Compound & Symmetry & Functional & Result \\
\hline
(100)-oriented monoclinic Ti$_{9}$Sn$_{4}$O$_{26}$ surface & C2/m, no. 12 & r2SCAN & surface formation energy 0.84 J/m2 \\
orthorhombic Ga$_{2}$AlP$_{3}$ & Pmma, no. 51 & r2SCAN & cell volume per atom 20.5 Å^3/atom \\
triclinic Be$_{6}$Ge$_{2}$SiO$_{12}$ & P$\bar{1}$, no. 2 & r2SCAN & cell volume per atom 9.3 Å^3/atom \\
orthorhombic Mn$_{2}$Fe$_{3}$Ga$_{3}$ & Pmmm, no. 47 & r2SCAN & maximum atomic magnetic moment μ$_{max}$ 3.16 μ_B; volume magnetization μ$_{0M}$ 1.52 T; modulus of the electron spin polarization P(E$_{F}$) 19 %; energy advantage of parallel spin alignment over the best alternative arrangement 34 meV per magnetic atom \\